Simulation summary

Q: What does ωB97M-V//ωB97X-D3(BJ) give for the gas-phase ion-pair formation e⁻ + SiCl3(NHMe) → SiCl3⁻ + NHMe⁺ (rearranged) + e⁻ (remark: not checked against measurements)?
A: The thermodynamic threshold (T = 0 K) is 7.41 eV.

Task: estimate the harmonic transition-state theory on optB88-vdW//rev-vdW-DF2 result for the reaction Rh(acac)(CO)2* → Rh(acac)(CO)* + CO* on Rh(111) precovered with 10.2 O per nm² (1.57 nm² cell, acac: acetylacetonate) (remark: the same calculation in rev-vdW-DF2 missed its lab check on clean surfaces' barriers; any barrier to entering the layer is left out; DFT didn't follow the whole path; may be too fast, as any rise to the separated fragments isn't counted).
Answer: log10 of the unblocked reaction probability per gas-surface encounter at 300 °C (no blocking by the layer) 0.0

Task: estimate the r²SCAN result for a Zn atom (with a share of the trapped electrons; neighbours O at 1.88 and 2.10 Å; nearest metal Ga at 2.50 Å; 1.52 Å from the defect) at an O vacancy (charge 0; the missing O was bonded to 2 In, 1 Ga and 1 Zn; nearest metals Zn at 1.5 Å, Ga at 1.6 Å, In at 2.3 Å, In at 2.6 Å and Zn at 3.8 Å) in amorphous InGaZnO4 of low density (5.53 g/cm³) (remark: a learned potential made the glass).
Answer: gain ΔNs in sphere-integrated s-state occupation, referenced to the same atom in the defect-free system 0.06

Task: estimate the r2SCAN+rVV10 with HSE06 band edges result for carbon at an interstitial site (Cᵢ) in GeAsSe (Pnna) (remark: a lower state may be missing).
Answer: transition level ε(1+/0) measured from the VBM 0.92 eV and transition level ε(1+/0) measured down from the CBM 1.35 eV